{"compound": "MoPt2-type Pt2V", "system": "(010) plane strained biaxially by -0.75%", "method": "SG4", "density of states within about 0.2 eV of the Fermi energy [states/eV per atom]": 0.662, "mean carrier speed at the Fermi energy [10⁵ m/s]": 4.834, "elastic strain energy [meV per atom]": 1.956, "mean in-plane normal stress in the tension-positive convention [GPa]": -2.797}